## MgB<sub>2</sub>O<sub>4</sub> [Pbcn]
DFT-r2SCAN results
volume: 10 Å³ per atom

## Mo2S3 [P21/m]
DFT-PBEsol results
density: 6.01 g/cm³
energy above competing phases: 56 meV/atom
states at Fermi level: 0.45 per eV per atom
experiment: density = 5.91 g/cm³ (288 K)

## TaGa<sub>2</sub> [Cmcm]
DFT-r2SCAN results
shear modulus: 98 GPa
Young's modulus: 241 GPa

## SrMg<sub>3</sub>SnN<sub>4</sub> [Cm]
r2SCANh results
formation energy: -0.7 eV per atom

## CuCdGaS3 [Cc], temperature: 600, bands: hse06, carriers: holes, doping: 19
strained cells' levels (r2SCAN, without spin-orbit coupling) results
holes' deformation potential: 1.1 eV

## Cu2MnAl Heusler alloy [Fm-3m], (211) surface
DFT-r2SCAN results
work function: 4.3 eV

## La<sub>2</sub>ZnO<sub>4</sub>(210) slab [Pnma]
DFT-r2SCAN results
ionization potential: 5.0 eV

## AgSb<sub>2</sub>F<sub>12</sub> [P-1]
DFT-r2SCAN results
shear modulus: 8 GPa
Young's modulus: 21 GPa

## BaMg<sub>2</sub>Si<sub>2</sub> [I4/mmm]
optB86b-vdW results
formation energy: -0.4 eV per atom

## BaNi2F6 [Pnma]
DFT-r2SCAN results
density: 4.91 g/cm³
energy above competing phases: 33 meV/atom
cohesive energy: 4.74 eV/atom

## Pd<sub>9</sub>ZnSb<sub>2</sub> [P4/mmm]
HSE06, intrinsic part, bands filled at 300 K results
spin Hall conductivity in HSE06: 254 ħ/e S/cm
spin Hall conductivity in HSE06 with the spin along its own flow: 49 ħ/e S/cm

## MgV<sub>4</sub>O<sub>10</sub> [P-1]
HSE06, on the structure from r2SCAN+U results
electronic permittivity: 4.54